First-principles data

monoclinic CuAu2Te4 [C2/m, No. 12] | r2SCAN | DOS at the Fermi level: 0.46 per eV per atom